Task: estimate the HSE06 on r²SCAN+rVV10 geometries result for orthorhombic antipolar Hf0.5Zr0.5O2 (space group No. 61, Pbca) containing calcium on 3.12% of its cation sites and charge-balancing oxygen vacancies on 1.56% of its O sites (clamped to the polar phase's (111) plane at -1% biaxial strain, in its own lowest orientation, one quasi-random Zr16Hf15CaO63 cell) (remark: not checked against measurements).
Answer: energy relative to the polar orthorhombic Pca2_1 film -12.8 meV per formula unit

Task: estimate the ωB97M-V/SMD//B3LYP-D4 result for the second intermediate species formed as HF splits the silicon–oxygen bond of Si(OSiH3)F2-OSiH3 (a cluster mimicking SiO2) in aqueous solution (1 further explicit water, etchant at 1 mol/L, associative path; at this point: adduct).
Answer: WBI(Si–O_leaving) 0.41, intrinsic atomic orbital partial charge on the central silicon atom 2.04 e and net atomic charge of the leaving O from IAO population analysis -0.84 e